formula	space group	system	method	remark	result
C-type yttrium oxide	-	Al–Ca complex (AlY–CaY), charge 0, spin 1/2, on the Y site with 6 O at a mean 2.28 Å and the Y site with 6 O at a mean 2.28 Å, about C1 symmetry, nucleus: Y with 6 O at 2.24 to 2.35 Å, 5.0 Å from the atom with the most spin	DFT-HSE06	a lower, rearranged state exists	net spin on the atom (in its Voronoi cell) 0.001 electrons; net p spin on the atom (in its PAW sphere) 0.002 electrons; net d spin on the atom (in its PAW sphere) 0.001 electrons
monoclinic hafnium oxide	-	Ba–S complex (BaHf–SO), charge +1, spin 1/2, on the O site with 3 Hf at a mean 2.08 Å, about C1 symmetry, nucleus: Ba with 7 O at 2.34 to 3.36 Å and 1 S at 2.84 Å, part of the defect, 2.84 Å from the atom with the most spin	DFT-HSE06	this charge is never the stable one	net spin on the atom (in its Voronoi cell) 0.024 electrons; net p spin on the atom (in its PAW sphere) 0.009 electrons; net d spin on the atom (in its PAW sphere) 0.012 electrons
germanium	-	Sb–vacancy pair (SbGe–VGe), at the measured lattice, charge -2, spin 1/2, about Cs symmetry, nucleus: Ge with 4 Ge at 2.45 to 2.49 Å, 4.3 Å from the atom with the most spin, mean of 2 alike	DFT-HSE06	probably depends on the cell's size	net spin on the atom (in its Voronoi cell) 0.035 electrons; net s spin on the atom (in its PAW sphere) 0.003 electrons; net p spin on the atom (in its PAW sphere) 0.019 electrons; net d spin on the atom (in its PAW sphere) 0.001 electrons
ordered Hf0.5Zr0.5O2	No. 7	La–Sr complex (LaZr–SrHf), polar orthorhombic phase, Hf and Zr in alternate (001) planes, charge 0, spin 1/2, about C1 symmetry, nucleus: La with 8 O at 2.20 to 2.91 Å, part of the defect, 4.7 Å from the atom with the most spin	r2SCAN on HSE06 geometries	the defect's images may have set the spin's place	net spin on the atom (in its Voronoi cell) 0.007 electrons
hafnon (hafnium silicate)	-	Sn replacing Hf (SnHf), charge -1, spin 1/2, about D2d symmetry, nucleus: Hf with 8 O at 2.08 to 2.32 Å, 3.61 Å from the atom with the most spin, mean of 4 alike	PBEsol on HSE06 geometries	this charge is never the stable one	net spin on the atom (in its Voronoi cell) 0.003 electrons
silicon	-	S–H complex (S_Si–H_i), charge 0, spin 1/2, about C3v symmetry, nucleus: Si with 4 Si at 2.36 to 2.37 Å, 5.91 Å from the atom with the most spin, mean of 6 alike	DFT-HSE06	the cell is far too small for this state	net spin on the atom (in its Voronoi cell) 0.009 electrons; net s spin on the atom (in its PAW sphere) 0.002 electrons; net p spin on the atom (in its PAW sphere) 0.002 electrons
hexagonal boron nitride	-	C–C complex (CB–CN), at the measured lattice, charge +1, spin 1/2, about C2v symmetry, nucleus: C with 2 N at 1.36 Å and 1 C at 1.43 Å, part of the defect, 1.43 Å from the atom with the most spin	r2SCAN on HSE06 geometries	-	net spin on the atom (in its Voronoi cell) 0.015 electrons
zinc-blende GaAs	F-43m	Ir on Ga's site, charge 0, spin 1, about Cs symmetry, nucleus: Ga with 4 As at 2.45 to 2.46 Å, 4.01 Å from the atom with the most spin, mean of 2 alike	PBEsol on HSE06 geometries	the ground state is unsure	net spin on the atom (in its Voronoi cell) 0.030 electrons
quartz (silica)	No. 154	Zr–O complex (Zr_Si–O_i), charge +1, spin 1/2, about C1 symmetry, nucleus: Si with 4 O at 1.60 to 1.62 Å, 3.61 Å from the atom with the most spin	r2SCAN on HSE06 geometries	-	net spin on the atom (in its Voronoi cell) 0.000 electrons
4H-silicon carbide	-	Au replacing Si (AuSi), 4H polytype, charge 0, spin 3/2, on the hexagonal site of Si, about C3v symmetry, nucleus: Au with 4 C at 2.12 to 2.13 Å, part of the defect and with the most spin	DD-PBE0 on HSE06 geometries	-	net spin on the atom (in its Voronoi cell) 0.614 electrons
rutile SnO2	P42/mnm	Cd on Sn's site, charge -1, spin 1/2, about C2h symmetry, nucleus: Sn with 6 O at 2.04 to 2.07 Å, 2.04 Å from the atom with the most spin, mean of 2 alike	r2SCAN on HSE06 geometries	-	net spin on the atom (in its Voronoi cell) -0.001 electrons
gallium phosphide	-	Te–H complex (Te_P–H_i), charge +1, spin 1/2, about Cs symmetry, nucleus: P with 1 H at 1.50 Å and 4 Ga at 2.36 to 2.62 Å, 2.62 Å from the atom with the most spin	r2SCAN on HSE06 geometries	this charge is never the stable one	net spin on the atom (in its Voronoi cell) 0.082 electrons